Computed values

With r2SCAN-D4/SMD//B3LYP-D4 with 12 explicit outer waters, we obtain for [Co(H₂O)₆]²⁺ + C₂H₃O₃⁻ = [Co(C₂H₃O₃)(H₂O)₄]⁺ + 2 H₂O (aqueous) (ligand, in any protonation state: glycolate) (remark: the same calculation in ωB97M-V/SMD missed its lab check; the method's mean absolute error on like measurements is 1.9 log units) a common logarithm of the equilibrium binding constant at 25 °C of 7.3.

Calculations on aqueous complex formation ([Ru(CH₃N₅)(OH)(H₂O)₄]^2+ + CH₂N₅^- = [Ru(CH₃N₅)₂(OH)₂(H₂O)₂]^+ + H₂O) (ligand, in any protonation state: 5-aminotetrazolate) with ωB97M-V/SMD//B3LYP-D4 with no outer waters (remark: this method missed its lab check; the method's mean absolute error on like measurements is 8.1 log units) yield a common logarithm of the equilibrium binding constant at 25 °C of 14.4 and a standard Gibbs energy of reaction (Δ_rG°) at 25 °C of -82.2 kJ/mol.

With ωB97M-V/C-PCM//B3LYP-D4 with no outer waters, we obtain for the aqueous-phase conversion of [Ga(H₂O)₆]³⁺ to [Ga(C₃H₅O₃)(H₂O)₄]²⁺ by uptake of C₃H₅O₃⁻ and loss of 2 H₂O (ligand, in any protonation state: L-lactate) (remark: the same calculation in ωB97M-V/SMD missed its lab check) a common logarithm of the equilibrium binding constant at 25 °C of 19.1.

Calculations on C₆H₄N₃⁻ binding to [Bi(H₂O)₈]³⁺ in water (giving [Bi(C₆H₅N₃)(OH)(H₂O)₆]²⁺ + H₂O) (ligand, in any protonation state: benzotriazole) with ωB97M-V/SMD//B3LYP-D4 with no outer waters (remark: this method missed its lab check; the method's mean absolute error on like measurements is 8.1 log units) yield a common logarithm of the equilibrium binding constant at 25 °C of 8.9 and a standard Gibbs energy of reaction (Δ_rG°) at 25 °C of -51.1 kJ/mol.

With PBE0-D3(BJ)/SMD//B3LYP-D4 with 12 explicit outer waters, we obtain for NO₃⁻ binding to [Ce(H₂O)₈]³⁺ in water (giving [Ce(NO₃)(H₂O)₇]²⁺ + H₂O) (ligand, in any protonation state: nitrate) (remark: the same calculation in ωB97M-V/SMD missed its lab check; the method's mean absolute error on like measurements is 2.2 log units) a common logarithm of the equilibrium binding constant at 25 °C of -0.7.

With r2SCAN-D4/SMD//B3LYP-D4 with 12 explicit outer waters, we obtain for SO₄²⁻ binding to [Ru(H₂O)₆]³⁺ in water to give [Ru(SO₄)(H₂O)₅]⁺ with release of H₂O (ligand, in any protonation state: sulfate) (remark: the same calculation in ωB97M-V/SMD missed its lab check; the method's mean absolute error on like measurements is 1.9 log units; a structure keeps a stray imaginary mode) a common logarithm of the equilibrium binding constant at 25 °C of 5.2.

Calculations on aqueous complex formation ([Sn(H₂O)₅]^2+ + SO₄^2- = [Sn(SO₄)(H₂O)₃] + 2 H₂O) (ligand, in any protonation state: sulfate) with PBE0-D3(BJ)/SMD//B3LYP-D4 with 12 explicit outer waters (remark: the same calculation in ωB97M-V/SMD missed its lab check; the method's mean absolute error on like measurements is 2.2 log units) yield a common logarithm of the equilibrium binding constant at 25 °C of 3.4.

With ωB97M-V/SMD//B3LYP-D4 with no outer waters, we obtain for the aqueous equilibrium [In(NH3)3(H2O)3]³⁺ + NH3 ⇌ [In(NH3)4(H2O)2]³⁺ + H2O (remark: this method missed its lab check; the method's mean absolute error on like measurements is 8.1 log units) a common logarithm of the equilibrium binding constant at 25 °C of 6.2 and a standard Gibbs energy of reaction (Δ_rG°) at 25 °C of -35.2 kJ/mol.

Calculations on HO₂⁻ binding to [Ga(H₂O)₆]³⁺ in water (giving [Ga(HO₂)(H₂O)₅]²⁺ + H₂O) (ligand, in any protonation state: peroxide) with ωB97M-V/SMD//B3LYP-D4 with no outer waters (remark: this method missed its lab check; the method's mean absolute error on like measurements is 8.1 log units) yield a common logarithm of the equilibrium binding constant at 25 °C of 20.5 and a standard Gibbs energy of reaction (Δ_rG°) at 25 °C of -117.2 kJ/mol.

Calculations on the complexation equilibrium [YF(H₂O)₇]²⁺ + F⁻ ⇌ [YF₂(H₂O)₆]⁺ + H₂O in water with r2SCAN-D4/SMD//B3LYP-D4 with 12 explicit outer waters (remark: the same calculation in ωB97M-V/SMD missed its lab check; the method's mean absolute error on like measurements is 1.9 log units) yield a common logarithm of the equilibrium binding constant at 25 °C of 2.7.

Calculations on the aqueous equilibrium [Ru(H2O)6]³⁺ + C2H3N3 ⇌ [Ru(C2H3N3)(H2O)5]³⁺ + H2O (ligand, in any protonation state: 1,2,4-triazole) with r2SCAN-D4/SMD//B3LYP-D4 with 12 explicit outer waters (remark: the same calculation in ωB97M-V/SMD missed its lab check; the method's mean absolute error on like measurements is 1.9 log units) yield a common logarithm of the equilibrium binding constant at 25 °C of 7.0.

Calculations on the complexation equilibrium [YCl(H₂O)₇]²⁺ + Cl⁻ ⇌ [YCl₂(H₂O)₆]⁺ + H₂O in water with ωB97M-V/C-PCM//B3LYP-D4 with no outer waters (remark: the same calculation in ωB97M-V/SMD missed its lab check) yield a common logarithm of the equilibrium binding constant at 25 °C of 6.2.

With r2SCAN-D4/SMD//B3LYP-D4 with no outer waters, we obtain for C₆H₄O₂²⁻ binding to [Y(H₂O)₈]³⁺ in water to give [Y(C₆H₄O₂)(H₂O)₇]⁺ with release of H₂O (ligand, in any protonation state: catecholate) (remark: the same calculation in ωB97M-V/SMD missed its lab check; the method's mean absolute error on like measurements is 8.8 log units) a common logarithm of the equilibrium binding constant at 25 °C of 24.1.

With ωB97M-V/SMD//B3LYP-D4 with 12 explicit outer waters, we obtain for the aqueous complexation of [Ga(H₂O)₆]³⁺ with the dianion H₂P₂O₇²⁻ yielding [Ga(H₂P₂O₇)(H₂O)₄]⁺ plus 2 H₂O (ligand, in any protonation state: pyrophosphate) (remark: this method missed its lab check; the method's mean absolute error on like measurements is 1.8 log units) a common logarithm of the equilibrium binding constant at 25 °C of 5.3 and a standard Gibbs energy of reaction (Δ_rG°) at 25 °C of -30.2 kJ/mol.

Calculations on the aqueous equilibrium [Ni(C2H3N3)(H2O)5]²⁺ + C2H3N3 ⇌ [Ni(C2H3N3)2(H2O)4]²⁺ + H2O (ligand, in any protonation state: 1,2,4-triazole) with PBE0-D3(BJ)/SMD//B3LYP-D4 with no outer waters (remark: the same calculation in ωB97M-V/SMD missed its lab check; the method's mean absolute error on like measurements is 8.8 log units) yield a common logarithm of the equilibrium binding constant at 25 °C of 2.2.

Calculations on the aqueous complexation reaction [Pd(NH₃)₂(H₂O)₂]2+ + NH₃ = [Pd(NH₃)₃(H₂O)]2+ + H₂O with PBE0-D3(BJ)/SMD//B3LYP-D4 with 12 explicit outer waters (remark: the same calculation in ωB97M-V/SMD missed its lab check; the method's mean absolute error on like measurements is 2.2 log units) yield a common logarithm of the equilibrium binding constant at 25 °C of 10.9.